Simulation summary

hybrid DFT (HSE06) run on monoclinic HfO₂ (space group P2₁/c, monoclinic), nearest-neighbor Sc_Hf–W_Hf pair, charge +2, spin 1/2, about C1 symmetry, nucleus: Sc with 7 O at 2.09 to 2.30 Å, part of the defect, 2.18 Å from the atom with the most spin (remark: transition-metal guests' couplings missed their lab check) finished: ⁴⁵Sc principal hyperfine coupling constant (smallest in magnitude) = -10.4 MHz, scandium-45 principal hyperfine parameter of second-largest magnitude = -11.3 MHz, ⁴⁵Sc A-tensor principal component of largest magnitude = -12.0 MHz, core spin-polarisation part of the isotropic HFCC of scandium-45 = 1.08 MHz